DFT results

Formula  Case  Method  Remark  log10 k_des (s⁻¹) at 200 °C  log10 k_des (s⁻¹) at 300 °C  log10 k_des (s⁻¹) at 400 °C
Al(C2H5)2(acac) adsorbed on Al/Cu-terminated η2-CuAl(001) (axes b < c < a)  acac: acetylacetonate  detailed balance with unit sticking on r2SCAN+rVV10//rev-vdW-DF2  the same calculation in rev-vdW-DF2 missed its lab check on binding energies  -5.0  -0.5  2.6